DFT results

Au2 In1 Sn1 (Fm-3m, No. 225)
functional: HSE
computed energy band gap: 0.00 eV

Ti2W3 (R-3m)
functional: GGA-PBEsol
room-temperature resistivity: 23.4 μΩ cm

Mn1 Se4 Zn3 (P-43m, No. 215)
functional: GGA-PBEsol
atomic volume: 22.5 Å^3/atom

chalcopyrite-type CuPN2, under biaxial strain of -1.6% in the (110) plane
functional: r²SCAN
frequency of the lowest Γ-point optical mode (negative values denote imaginary frequencies): 111.8 cm⁻¹
ε∞ (isotropic average): 6.052
direction-averaged n(0): 2.460

ZrRuNiIn (F-43m)
functional: MACE-MPA-0 (machine-learned potential)
frequency of the lowest Γ-point optical mode (negative values denote imaginary frequencies): 154.2 cm⁻¹

C1 Si1 (C2/m, No. 12), -2.4% [100] uniaxial strain
functional: r²SCAN
strain energy per atom: 8.474 meV atom⁻¹
stress along the uniaxial loading direction (positive for tension): -10.51 GPa

MgGeN2 (I-42d), -3.6% biaxial strain in the (110) plane
functional: r²SCAN
lattice strain Δd/d0 of the (110) planes: 2.999 %

Au1 Cu1 Ga1 (P3m1, No. 156)
functional: HSEsol
average DOS within approximately ±0.2 eV of the Fermi level: 0.230 states/eV per atom
average electron speed at the Fermi level: 11.08 10⁵ m/s

BaPb3S4 (Cmmm), +1.6% uniaxial strain along [010]
functional: r²SCAN
distance from Pb to its farthest first-shell neighbor: 3.092 Å
mean transverse strain ε_trans: -0.194 %

H5 K1 Mg1 Na2 (Immm, No. 71)
functional: AM05
computed energy band gap: 2.75 eV

B82-Zr2Al (P63/mmc)
functional: HSE
frequency of the lowest Γ-point optical mode (negative values denote imaginary frequencies): 119.7 cm⁻¹

Y2SeS2 (C2/c)
functional: PET-OMat-S (machine-learned potential)
E_f: -2.03 eV atom⁻¹